Calculated properties

[r2SCAN meta-GGA] Sc₃PtAuIn₃ [P6̄, #174]: shortest Sc–Pt distance = 2.75 Å, shortest Sc–Au distance = 2.90 Å, shortest Au–In distance = 2.94 Å
[r²SCAN+rVV10] KTlBe2Cl6 [C2/c]: shortest Be–Cl distance = 1.92 Å, shortest K–Cl distance = 3.01 Å, shortest Tl–Cl distance = 3.17 Å
[r²SCAN+U] Li11Co2O8 [Pmm2]: shortest Co–O distance = 1.84 Å, shortest Li–O distance = 1.87 Å
[r²SCAN+rVV10] Tl₂CuNpCl₈ [P2/m, #10]: shortest Cu–Cl distance = 2.19 Å, shortest Np–Cl distance = 2.60 Å, shortest Tl–Cl distance = 3.08 Å
[r²SCAN+rVV10] Sr₂AsI [R3̄m, #166]: shortest Sr–As distance = 3.07 Å, shortest Sr–I distance = 3.53 Å
[r2SCAN meta-GGA] Sr₂Au₂Pb [Cmmm, #65]: minimum Au–Au interatomic distance = 2.81 Å, shortest Au–Pb distance = 3.10 Å, shortest Sr–Au distance = 3.22 Å
[r²SCAN+rVV10] La6Pt2Se3S [C2/m]: shortest La–Pt distance = 2.91 Å, shortest La–S distance = 2.96 Å, shortest La–Se distance = 3.04 Å
[r2SCAN meta-GGA] MgIr₂ [C2/m, #12]: minimum Ir–Ir interatomic distance = 2.62 Å, shortest Mg–Ir distance = 2.64 Å
[r2SCAN meta-GGA] Sr₄MgZn₂ [R3̄m, #166]: shortest Sr–Zn distance = 3.37 Å, shortest Sr–Mg distance = 3.46 Å
[r²SCAN+U] RbCaCeBr6 [P-31c]: shortest Ca–Br distance = 2.90 Å, shortest Ce–Br distance = 2.93 Å, shortest Rb–Br distance = 3.46 Å
[r2SCAN meta-GGA] K₂PaOs₃O₁₂ [R3̄m, #166]: shortest Os–O distance = 1.88 Å, shortest Pa–O distance = 2.17 Å, shortest K–O distance = 2.87 Å
[r²SCAN+rVV10] C₁₈H₁₇FN₂O [P1̄, #2]: shortest C–H distance = 1.08 Å, shortest C–N distance = 1.32 Å, shortest C–F distance = 1.35 Å, shortest C–O distance = 1.35 Å, minimum C–C interatomic distance = 1.37 Å
[r²SCAN+U+rVV10] Ti₃SIBr₆ [P3m1, #156]: shortest Ti–S distance = 2.42 Å, shortest Ti–Br distance = 2.59 Å, shortest Ti–I distance = 2.90 Å
[r²SCAN+rVV10] Na2TlScBr6 [R3]: shortest Sc–Br distance = 2.65 Å, shortest Na–Br distance = 2.87 Å, shortest Tl–Br distance = 3.15 Å
[r²SCAN+U] Ca₃CmTi₄O₁₂ [Pm, #6]: shortest Ti–O distance = 1.95 Å, shortest Ca–O distance = 2.34 Å, dNN(Cm–O) = 2.36 Å
[r2SCAN meta-GGA] La₂Au₂Al [C2/m, #12]: shortest Au–Al distance = 2.57 Å, shortest La–Au distance = 3.22 Å